Calculated properties

[r2SCAN+rVV10] tetragonal lanthanum osmium germanide LaOsGe3 (103) (#107): surface formation energy = 1.50 J/m²
[GGA-PBEsol] tetragonal Zn4Rb3As4Br (104) (#123): surface formation energy = 0.37 J/m²
[r²SCAN] BeCo2S4 (Fd-3m), (110) surface, no spin: surface formation energy = 1.10 J/m²
[r²SCAN] hexagonal Hf5Ge3N (11-22) (#193): surface formation energy = 1.83 J/m²
[r²SCAN] monoclinic BiBaO3 (001) (#12): surface formation energy = 0.51 J/m²
[GGA-PBEsol] Rb2In2Sb2I (I4/mmm), (001) surface: surface formation energy = 0.16 J/m²
[r²SCAN] orthorhombic Cs2GeCl3F (011) (#62): surface formation energy = 0.14 J/m²
[r²SCAN] Li2ScAlS4 (C2), (22-1) surface: surface formation energy = 0.44 J/m²
[r²SCAN] hexagonal Cu2Nd14P6S7 (10-12) (#194): surface formation energy = 1.51 J/m²
[GGA-PBEsol] cubic Dy-Sc-Rh-Ag compound DyScRhAg (331) (#216): surface formation energy = 1.27 J/m²
[r²SCAN] KSc3Te4 (R-3m), (10-14) surface: surface formation energy = 0.46 J/m²
[r²SCAN] β-PbO2 (P42/mnm), (101) surface: surface formation energy = 0.98 J/m²
[r²SCAN] rhombohedral Ru3CoSb9Te3 (10-11) (#146), no spin (remark: may be polar): surface formation energy = 0.86 J/m²
[r²SCAN] tetragonal PdO (101): surface formation energy = 1.13 J/m²
[r²SCAN] tetragonal Ta-Mo-Ga-Sn compound Ta8MoGa2Sn (203) (#131): surface formation energy = 2.31 J/m²
[r²SCAN] LaO2 (I4/mmm), (101) surface: surface formation energy = 0.08 J/m²
[r²SCAN] orthorhombic manganese boride MnB4 (110) (#71): surface formation energy = 2.13 J/m²
[r²SCAN] MgTa2N3 (P63/mcm), (21-30) surface: surface formation energy = 2.54 J/m²
[r2SCAN+rVV10] orthorhombic NaSiAsS (102) (#38): surface formation energy = 0.17 J/m²
[r²SCAN] Ca2Lu2TaN5 (C2), (301) surface: surface formation energy = 1.14 J/m²
[r2SCAN+rVV10] tetragonal ordered MgTe0.5S0.5 (102) (#122): surface formation energy = 0.58 J/m²
[r²SCAN] NbVB2 (Amm2), (113) surface: surface formation energy = 3.51 J/m²
[r²SCAN] CaCdS2 (P3m1), (11-21) surface: surface formation energy = 0.63 J/m²
[r2SCAN+rVV10] rhombohedral Bi8Ir3Rh4NiHf7Lu (01-12) (#160), no spin (remark: may be polar): surface formation energy = 1.77 J/m²
[r²SCAN] trigonal Ni-Ga-Al compound Ni2Ga2Al (10-10) (#164), no spin: surface formation energy = 1.73 J/m²
[r2SCAN+rVV10] rhombohedral SiS2F12 (10-17) (#148): surface formation energy = 0.16 J/m²
[r²SCAN] orthorhombic ZnCdSiAs2S (150) (#36): surface formation energy = 0.46 J/m²
[GGA-PBEsol] tetragonal scandium aluminum silicide Sc2Al5Si (111) (#123): surface formation energy = 1.31 J/m²
[r²SCAN] hexagonal tantalum copper silicide TaCuSi (20-21) (#189): surface formation energy = 1.99 J/m²
[r2SCAN+D4] triclinic Hg9Y2Ge4F24 (001) (#2): surface formation energy = 0.32 J/m²
[r2SCAN+rVV10] monoclinic potassium thallium gallium telluride KTlGa2Te3 (10-1) (#10): surface formation energy = 0.32 J/m²
[r²SCAN] pyrochlore Ta2Pb2O7 (331) (#227): surface formation energy = 0.99 J/m²